Simulation summary

compound & symmetry & theory & result \\
\hline
VRhGa & #194 & r²SCAN & mean atoms-in-molecules (AIM) charge on V 0.95 e; mean atoms-in-molecules (AIM) charge on Rh -1.09 e; mean atoms-in-molecules (AIM) charge on Ga 0.13 e \\
InCr2Se4 & Fd-3m & r²SCAN & mean atoms-in-molecules (AIM) charge on In 1.06 e; mean atoms-in-molecules (AIM) charge on Cr 1.23 e; mean atoms-in-molecules (AIM) charge on Se -0.88 e \\
La$_{10}$Ga$_{3}$Sb$_{3}$ & #189 & r²SCAN & mean atoms-in-molecules (AIM) charge on La 1.10 e; mean atoms-in-molecules (AIM) charge on Ga -1.83 e; mean atoms-in-molecules (AIM) charge on Sb -1.84 e \\
TlNpF$_{5}$ & #71 & r²SCAN+U & mean atoms-in-molecules (AIM) charge on Tl 0.93 e; mean atoms-in-molecules (AIM) charge on Np 2.79 e; mean atoms-in-molecules (AIM) charge on F -0.74 e \\
CuAu$_{8}$In$_{2}$ & #71 & r²SCAN & mean atoms-in-molecules (AIM) charge on Cu 0.41 e; mean atoms-in-molecules (AIM) charge on Au -0.28 e; mean atoms-in-molecules (AIM) charge on In 0.89 e \\
WPt6In & P4/mmm & r²SCAN & mean atoms-in-molecules (AIM) charge on W 1.43 e; mean atoms-in-molecules (AIM) charge on Pt -0.42 e; mean atoms-in-molecules (AIM) charge on In 1.07 e \\
Sc$_{3}$MgN & #8 & r²SCAN & mean atoms-in-molecules (AIM) charge on Sc 0.87 e; mean atoms-in-molecules (AIM) charge on Mg -0.21 e \\
Ti$_{4}$Fe$_{2}$Ga$_{5}$ & #10 & r²SCAN & mean atoms-in-molecules (AIM) charge on Ti 1.25 e; mean atoms-in-molecules (AIM) charge on Fe -1.08 e; mean atoms-in-molecules (AIM) charge on Ga -0.56 e \\
Ti$_{2}$CuSn & #123 & r²SCAN & mean atoms-in-molecules (AIM) charge on Ti 0.99 e; mean atoms-in-molecules (AIM) charge on Cu -0.94 e; mean atoms-in-molecules (AIM) charge on Sn -1.03 e \\
La$_{3}$PTe$_{2}$ & #12 & r²SCAN+rVV10 & mean atoms-in-molecules (AIM) charge on La 1.56 e; mean atoms-in-molecules (AIM) charge on P -1.93 e; mean atoms-in-molecules (AIM) charge on Te -1.38 e \\
Hf$_{2}$ZrCo$_{3}$ & #65 & r²SCAN & mean atoms-in-molecules (AIM) charge on Hf 1.36 e; mean atoms-in-molecules (AIM) charge on Zr 1.38 e; mean atoms-in-molecules (AIM) charge on Co -1.37 e \\
Ca$_{3}$ZnMnO$_{6}$ & #167 & r²SCAN+U & mean atoms-in-molecules (AIM) charge on Ca 1.58 e; mean atoms-in-molecules (AIM) charge on Zn 1.28 e; mean atoms-in-molecules (AIM) charge on Mn 1.94 e; mean atoms-in-molecules (AIM) charge on O -1.33 e \\
MnPd7P2 & I4/mmm & r²SCAN & mean atoms-in-molecules (AIM) charge on Mn 0.96 e; mean atoms-in-molecules (AIM) charge on Pd -0.15 e; mean atoms-in-molecules (AIM) charge on P 0.04 e \\
HfPd3 & Pm-3m & r²SCAN & mean atoms-in-molecules (AIM) charge on Hf 1.85 e; mean atoms-in-molecules (AIM) charge on Pd -0.62 e \\
Sr$_{2}$PtAu$_{2}$ & #12 & r²SCAN & mean atoms-in-molecules (AIM) charge on Sr 1.43 e; mean atoms-in-molecules (AIM) charge on Pt -1.03 e; mean atoms-in-molecules (AIM) charge on Au -0.91 e \\
ScHfN2 & R-3m & r²SCAN & mean atoms-in-molecules (AIM) charge on Sc 1.77 e; mean atoms-in-molecules (AIM) charge on Hf 2.16 e; mean atoms-in-molecules (AIM) charge on N -1.97 e \\